Simulation summary

N2H8SiF6 [No. 87]
functional: r2SCAN, with a whole hole
absorption cross-section at the first N K-edge peak with a full core hole: 7.824 Mb
N K-edge first-peak energy with a full core hole: 406.3 eV
first inflection point of the N K-edge with a full core hole: 405.8 eV
position of the nitrogen K-edge absorption maximum in the full core-hole (FCH) approximation: 406.3 eV

γ-nitrogen (N)
functional: r2SCAN, with a whole hole
absorption cross-section at the first N K-edge peak with a full core hole: 12.064 Mb
N K-edge first-peak energy with a full core hole: 400.8 eV
first inflection point of the N K-edge with a full core hole: 400.5 eV
position of the nitrogen K-edge absorption maximum in the full core-hole (FCH) approximation: 400.8 eV